Computed values

Compound	Symmetry	Case	Functional	Remark	Result
Sc4IrGa3	Pmm2	-	r2SCAN	-	field gradient Vzz (Ir) 20.9 ×10²¹ V/m²; field gradient's asymmetry (Ir) 0.26; quadrupole coupling size (Ir) 413 MHz; highest NQR line (Ir) 209 MHz
CrB-type nickel monoboride (110) on top of orthorhombic antimony selenide (100)	-	-	r²SCAN+rVV10	this method failed a lab check: work of separation	work of separation 0.93 J/m²
tetragonal BaGeAs2	No. 122	-	r²SCAN+rVV10	-	rms displacement at 298 K (Ba, c) 0.142 Å; rms displacement at 298 K (Ba, perpendicular to c) 0.115 Å; rms displacement at 298 K (Ge, c) 0.105 Å; rms displacement at 298 K (Ge, perpendicular to c) 0.101 Å; rms displacement at 298 K (As, c) 0.153 Å; rms displacement at 298 K (As, perpendicular to c) 0.101 Å
monoclinic BaRh2Si9	No. 15	conduction electrons	r²SCAN + spin-orbit coupling	The undoped crystal's own electrons and holes change the coefficient by 10 μV/K or more up to 10¹⁹ per cm³ at 300 K, up to 10²⁰ at 600 K and up to 10²⁰ at 900 K, and the second set's often at heavier doping and lower temperature too. Those values, of which some even have their sign reversed, hang on the gap, and on giving electrons and holes the same relaxation time. HSE06 gives these bands a gap of 0.33 eV	Seebeck coefficient at 900 K (doping 1e+18 per cm³) 69 μV/K; Seebeck coefficient at 900 K (doping 1e+19 per cm³) 58 μV/K; Seebeck coefficient at 900 K (doping 1e+20 per cm³) -45 μV/K